First-principles data

Mg$_3$CaCs$_4$F$_{12}$ (R$\bar{3}$m)
functional: r²SCAN
ΔH$_f$: -3.58 eV per atom

ZrGa2-type Al$_2$Ti
functional: r²SCAN
ΔH$_f$: -0.47 eV per atom

HgTl$_2$GeTe$_4$ (I$\bar{4}$2m)
functional: r2SCAN+rVV10
ΔH$_f$: -0.24 eV per atom

spinel CdCr2Se4 (Fd-3m)
functional: r²SCAN
ΔH$_f$: -0.84 eV per atom

BaNdMn2O5 (P4/mmm)
functional: r2SCAN+U
ΔH$_f$: -2.80 eV per atom

ordered GeTe$_{0.75}$S$_{0.25}$ (P2/c)
functional: r2SCAN+rVV10
ΔH$_f$: -0.05 eV per atom

Sc$_2$BaO$_4$ (Fd$\bar{3}$m)
functional: r²SCAN
ΔH$_f$: -3.49 eV per atom

ZrScN$_2$ (R$\bar{3}$m)
functional: r²SCAN
ΔH$_f$: -2.10 eV per atom

TaMoO5 (C2/c)
functional: r2SCAN+U
ΔH$_f$: -2.53 eV per atom

CaRuF6 (R-3)
functional: r²SCAN
ΔH$_f$: -2.84 eV per atom

Cs$_4$Sb$_2$O$_5$ (Cm)
functional: r2SCAN+rVV10
ΔH$_f$: -1.70 eV per atom

ordered Mg$_{0.25}$Zn$_{0.75}$F$_2$ (Cm)
functional: r²SCAN
ΔH$_f$: -2.83 eV per atom

GaRhTiMg (F$\bar{4}$3m)
functional: r²SCAN
ΔH$_f$: -0.56 eV per atom

SrCaGaGeN (P21/m)
functional: r²SCAN
ΔH$_f$: -0.84 eV per atom

HgAg$_2$SiTeS$_3$ (Cm)
functional: r2SCAN+rVV10
ΔH$_f$: -0.32 eV per atom

TaSbO5 (C2/c)
functional: r²SCAN
ΔH$_f$: -2.26 eV per atom

CaMnSe$_2$O$_8$ (I$\bar{4}$m2)
functional: r2SCAN+U
ΔH$_f$: -1.57 eV per atom

PtRb$_2$S$_2$ (Immm)
functional: r2SCAN+rVV10
ΔH$_f$: -1.10 eV per atom

Al$_3$Ba$_5$F$_{19}$ (I4/m)
functional: r²SCAN
ΔH$_f$: -4.10 eV per atom

MgBaPF (P4/nmm)
functional: r²SCAN
ΔH$_f$: -2.31 eV per atom

Na(CH$_4$ON$_2$)Cl·H$_2$O (C2)
functional: r2SCAN+rVV10
ΔH$_f$: -0.93 eV per atom

RhPO$_4$ (Imma)
functional: r²SCAN
ΔH$_f$: -1.72 eV per atom

Fe$_4$YP$_{12}$ (Im$\bar{3}$)
functional: r²SCAN
ΔH$_f$: -0.54 eV per atom

MgBiO$_3$ (R3)
functional: r²SCAN
ΔH$_f$: -1.78 eV per atom

Ga$_5$MnLa$_3$O$_{14}$ (P321)
functional: r2SCAN+U
ΔH$_f$: -2.72 eV per atom

Cs2V5O13 (I4mm)
functional: r2SCAN+U
ΔH$_f$: -2.42 eV per atom

Bi$_2$YO$_4$Br (P4/mmm)
functional: r²SCAN
ΔH$_f$: -2.17 eV per atom

FeMoO4Cl (P4/nmm)
functional: r2SCAN+U+rVV10
ΔH$_f$: -1.67 eV per atom

PtYAs (P6$_3$/mmc)
functional: r²SCAN
ΔH$_f$: -1.38 eV per atom

NH$_4$FeBr$_3$ (P1)
functional: r2SCAN+U+rVV10
ΔH$_f$: -0.67 eV per atom

Nd2Tc2O7 (Fd-3m)
functional: r²SCAN
ΔH$_f$: -2.66 eV per atom

TlBS3 (P21/c)
functional: r²SCAN
ΔH$_f$: -0.45 eV per atom